{"compound": "a-InGaZnO4 with a surface OH coverage of 6.9 per nm²", "system": "reaction SiMe3(NMe2) → SiMe3* + NMe2* (SiMe3(NMe2) = (dimethylamino)trimethylsilane), 1.16 nm² cell, gas at 10 Pa", "method": "transition-state theory on rev-vdW-DF2//r2SCAN+rVV10", "remark": "this method missed its lab check on sticking probabilities; a lower path may exist; one patch of a glass that a learned potential made; the product can fall back, so it assumes a further step that takes 1 s; the slab has a lower form; with estimated vibrations", "log10(net TOF / s⁻¹) at 150 °C, without competing reactions": -4.3, "log10(net TOF / s⁻¹) at 250 °C, without competing reactions": -4.6, "log10(net TOF / s⁻¹) at 350 °C, without competing reactions": -6.4, "log10(net TOF / s⁻¹) at 450 °C, without competing reactions": -7.9}
{"compound": "isolated neutral N–I diatomic system", "system": "lowest electronic state found, relative to the separate atoms", "method": "scalar-relativistic PBE0", "remark": "not checked against measurements", "potential energy of interaction with the atoms 0.2 Å apart [eV]": 6933.5, "potential energy of interaction with the atoms 0.25 Å apart [eV]": 4285.6, "potential energy of interaction with the atoms 0.3 Å apart [eV]": 2821.6, "potential energy of interaction with the atoms 0.35 Å apart [eV]": 1966.5, "potential energy of interaction with the atoms 0.4 Å apart [eV]": 1425.1, "potential energy of interaction with the atoms 0.45 Å apart [eV]": 1049.3}
{"compound": "amorphous 4:2:3 indium-gallium-zinc oxide", "system": "Zn atom (neighbours O at 1.95, 1.95, 1.98 and 1.99 Å; nearest metal Zn at 2.75 Å; 3.22 Å from the defect) at an O vacancy (charge +2; the missing O was bonded to 1 In, 2 Ga and 1 Zn; nearest metals In at 2.2 Å, Ga at 2.2 Å, Ga at 2.4 Å, Zn at 3.1 Å and Ga at 3.2 Å)", "method": "LAK on r2SCAN geometries", "remark": "such values missed their lab check; a learned potential made the glass; the structure isn't a minimum in HSE06", "⁶⁷Zn NQCC (C_Q) [MHz]": 19.7, "EFG asymmetry parameter η": 0.65}
{"compound": "amorphous SiO2 surface at a coverage of 4.1 OH per nm²", "system": "surface O atom (bonded to Si, and to N of the adsorbate; 0.4 Å below the adsorbate-free surface's top heavy atom) beside reacted NH (turned into NH2 (with H from the slab, on O)), coverage 0.69 per nm²", "method": "r2SCAN ΔSCF on r2SCAN+rVV10 geometries", "remark": "its lab check passed, but had no case like this; one small patch, and a learned potential made the glass; the surface is metastable, as it has a lower form; other products may be lower", "O 1s core ionization energy (relative to the vacuum level of the surface with no adsorbate, calibrated using one experimental peak) [eV]": 538.96, "O 1s core-level shift with respect to the substrate line [eV]": 0.75, "O 1s initial-state shift vs. the substrate line [eV]": 0.57, "screening component of the substrate-referenced oxygen 1s binding-energy shift [eV]": 0.18}
{"compound": "In at the Σ11 (332)[1-10] symmetric tilt grain boundary in bcc Mo", "system": "substituting for Mo 1.9 Å from the boundary plane, one solute atom per 0.93 nm²", "method": "r²SCAN", "remark": "this method missed its lab check", "segregation energy ΔE_seg from a bulk Mo substitutional site (negative if bound) [eV]": -0.20}
{"compound": "N in place of one Si atom 2.7 Å below the Si-terminated hexagonal MoSi2(10-11) surface", "system": "N relaxes off the site", "method": "BEEF-vdW on rescaled rev-vdW-DF2 geometries", "remark": "the same calculation in rev-vdW-DF2 missed its lab check on pure metals", "ΔE_sub (N from NH3(g) − 3/2 H2(g), Si to Si(s)) [eV]": 2.77, "energy change on moving the impurity to this site from an equivalent site 4.5 Å below the surface [eV]": -1.13}
{"compound": "carbon (C)", "space_group": "No. 227", "system": "substitutional F, charge -1, spin 1, about C3v symmetry, nucleus: C with 4 C at 1.48 to 1.56 Å, 1.48 Å from the atom with the most spin, mean of 6 alike", "method": "HSE06", "smallest-magnitude principal value of the ¹³C hyperfine tensor [MHz]": -9.47, "intermediate-magnitude principal value of the ¹³C hyperfine tensor [MHz]": -11.1, "¹³C hyperfine principal value Azz (largest in magnitude) [MHz]": -11.6, "core contribution to A_iso(¹³C) [MHz]": 1.19}
{"compound": "an isolated pair of neutral Sc and Re atoms", "system": "lowest electronic state found, spin-unrestricted", "method": "scalar-relativistic r2SCAN", "⟨S^2⟩ at 0.3 Å separation": 2.02, "⟨S^2⟩ at 0.35 Å separation": 0.00, "⟨S^2⟩ at 0.4 Å separation": 0.00, "⟨S^2⟩ at 0.45 Å separation": 0.00, "⟨S^2⟩ at 0.5 Å separation": 0.00, "⟨S^2⟩ at 0.6 Å separation": 0.00}
{"compound": "gas-phase ion-pair formation e⁻ + ZrCp2Me2 → ZrCp2Me⁺ + CH3⁻ + e⁻", "method": "PBE0-D3(BJ)//ωB97X-D3(BJ)", "remark": "not checked against measurements", "0 K thermochemical threshold energy [eV]": 8.29}
{"compound": "organosilicate glass (SiCOH) with CH3/Si = 1/3 (Si30C10O55H30 model)", "system": "reaction Si-CH3 + H2O → Si-OH + CH4 of one molecule with one Si-CH3 bond, at one 1.83 Å bond picked as typical, with the attacked Si bonded to O at 1.61, O at 1.62, O at 1.64 and C at 1.83 Å, and the leaving C to 3 H and 1 Si at angles of 110°, 111° and 112° to the bond", "method": "PBE0-D3(BJ) on r2SCAN+rVV10 geometries", "remark": "the same calculation in r2SCAN+rVV10 missed its lab check on reaction energies; the glass is a bond-switching model", "ΔE_rxn (vs. free molecule + empty glass, by-product removed to the gas phase, negative = favourable) [eV]": -1.02}
{"compound": "a 4-atom Co cluster on bare β-Mo2N(001)", "system": "lowest heaped or upright form", "method": "PBEsol", "minimum Co–Co distance within the cluster [Å]": 2.22, "nearest-neighbor distance to a surface N atom [Å]": 1.86, "Q_Bader of the cluster [e]": -0.15, "net Hirshfeld spin moment of the cluster [μ_B]": 5.3, "energy to detach the cluster from the support with its shape held frozen (positive if bound) [eV]": 9.12}
{"compound": "transfer of the acetylacetonate ligand from adsorbed Al(CH3CH(CH2)CH3)2(acac) to the Al/Ni-terminated NiAl(110) surface to leave adsorbed Al(CH3CH(CH2)CH3)2", "system": "acac: acetylacetonate", "method": "RPBE//rev-vdW-DF2", "remark": "this method puts whole depositions too far uphill", "reaction energy at infinite separation of the adsorbed species [eV]": -0.40}
{"compound": "diamond cubic silicon", "system": "W interstitial, charge +1, spin 1/2, about C3v symmetry, nucleus: Si with 4 Si at 2.35 to 2.37 Å, 5.93 Å from the atom with the most spin, mean of 3 alike", "method": "HSE06", "remark": "sensitive to the k-mesh; the isotropic part lacks core polarization", "isotropic hyperfine interaction with the ²⁹Si nucleus [MHz]": -7.22, "²⁹Si anisotropic HFCC A_aniso (A∥ = A_iso + 2A_aniso) [MHz]": -0.98}
{"compound": "NbPdSi", "space_group": "Pnma", "system": "r2SCAN structure, axes b < a < c", "method": "r2SCAN + spin-orbit coupling", "vF (Fermi-surface average) [×10⁵ m/s]": 2.94}
{"compound": "Ir(hfac)(CO) adsorbed on Ir(111)", "system": "hfac: hexafluoroacetylacetonate", "method": "rev-vdW-DF2", "Bader charge on the adsorbate (net) [e]": -0.54, "Δφ on adsorption at 1.61 nm² per adsorbate [eV]": 0.09, "highest adsorbate normal-mode frequency (harmonic approximation) [cm-1]": 2989}
{"compound": "aqueous-phase reaction between OH⁻ and SiH2(OH)–OSiH3 (hydrogen silsesquioxane cluster model) that breaks the Si–O bond", "system": "3 further explicit waters, etchant at 1 mol/L, associative path", "method": "ωB97M-V/SMD//B3LYP-D4", "remark": "this method missed its lab check", "Gibbs free energy of association of the separated reactants into the reactant complex at 25 °C [kJ mol⁻¹]": -14.3, "Gibbs energy change at 25 °C on going from the separated reactants to transition state 1 (Si-O formation accompanied by 2 H transfers) [kJ mol⁻¹]": 34.5, "G_rel of the intermediate (adduct, 25 °C, separated reactants as reference) [kJ mol⁻¹]": 4.5, "Gibbs energy at 25 °C of the second transition state, where the silicon–oxygen bond breaks, referenced to infinitely separated reactants [kJ mol⁻¹]": 17.8, "Gibbs free energy of the product complex relative to the separated reactants at 25 °C [kJ mol⁻¹]": -12.8}
{"compound": "amorphous Si3N4 with 4.3 NH2 and 4.3 NH per nm²", "system": "reaction N-H* + Ru(tmm)(CO)3 → N-Ru(CO)3(tmm·H)* (Ru(tmm)(CO)3 = tricarbonyl(trimethylenemethane)ruthenium) at a full inhibitor layer of HCOOH (bound by HCOOH + NH2* → CHO2* + NH3; 4.3 per nm²), 1.16 nm² cell", "method": "ωB97M-V//r2SCAN+rVV10", "remark": "not checked against measurements; its edge-sharing tetrahedra may be unusually reactive; one patch of a glass that a learned potential made; the slab has a lower form", "adsorbed-product state energy with respect to the isolated reactants [eV]": -0.27}
{"compound": "amorphous ternary oxide containing indium and zinc in a mole ratio of 2 to 1", "system": "O atom (bonded to 3 In and 1 Zn; 2.67 Å from the defect) at interstitial H (charge -1; as H on metal; nearest metals In at 1.8 Å, In at 2.1 Å, In at 2.7 Å, Zn at 3.1 Å and Zn at 3.4 Å)", "method": "HSE06 on r2SCAN geometries", "remark": "such values missed their lab check; a learned potential made the glass; usually not the lowest form at this charge", "nuclear quadrupole coupling constant C_Q of ¹⁷O [MHz]": 3.05}
{"compound": "H-covered Ge(001)-2×1, with its top layer of Si", "system": "band of the bend of H bonded to two Si (mixed with the bend of SiH bonded to two Ge; the higher in wavenumber of 2 such; one mode per cell) at the reacting site after the step H* + H* → H2(g) (with both atoms from the first of two neighbouring top atoms that aren't dimerised (SiH-H and SiH-H); each site atom also has an outer H), 2.6 nm² cell", "method": "r2SCAN+rVV10", "remark": "the product may have lower forms", "harmonic normal-mode frequency [cm-1]": 770, "harmonic frequency with H replaced by D [cm-1]": 567}
{"compound": "isolated neutral Br–Cd diatomic system", "system": "lowest electronic state found, spin-unrestricted", "method": "scalar-relativistic r2SCAN", "remark": "spin-contaminated, so the true ground state's may differ", "number of spin-up minus spin-down electrons with the atoms 0.4 Å apart": 1, "number of spin-up minus spin-down electrons with the atoms 0.45 Å apart": 1, "number of spin-up minus spin-down electrons with the atoms 0.5 Å apart": 1}
{"compound": "atomic Mo adsorbed on Si-terminated Mo5Si3(110)", "method": "optB88-vdW//rev-vdW-DF2", "remark": "the same calculation in rev-vdW-DF2 missed its lab check", "E_form relative to bulk Mo [eV]": 1.60}
{"compound": "the aqueous cleavage of the Ge-O bond of Ge(OH)3-OSiH3 (a cluster model of SiGe's oxide) by OH⁻", "system": "3 further explicit waters, etchant at 1 mol/L, associative path", "method": "DLPNO-CCSD(T)/CBS//B3LYP-D4 plus ωB97M-V/SMD solvation", "remark": "this method missed its lab check; the change with temperature is unreliable", "log10 of the pseudo-first-order Eyring rate constant per bond in s⁻¹ at 80 °C and 1 mol/L etchant": 6.6}
{"compound": "the aqueous cleavage of the Si-H bond of Si(AsH2)(SiH3)(OH)-H (a cluster model of silicon with arsenic) by F⁻", "system": "3 further explicit waters, etchant at 1 mol/L, associative path", "method": "LC-ωPBE-D3(BJ)/SMD//B3LYP-D4", "remark": "this method missed its lab check; in ωB97M-V/SMD it lies below a neighboring minimum, so is no barrier from that side", "G_rel of the 3rd TS (H transfer, T = 25 °C, zero at separated reactants) [kJ mol⁻¹]": 66.9}
{"compound": "gas-phase dissociation Ta(CH2Ph)Cl4⁻ → Ta(CH2Ph)Cl3 + Cl⁻", "method": "ωB97M-V//ωB97X-D3(BJ)", "remark": "not checked against measurements", "0 K dissociation energy [eV]": 2.48}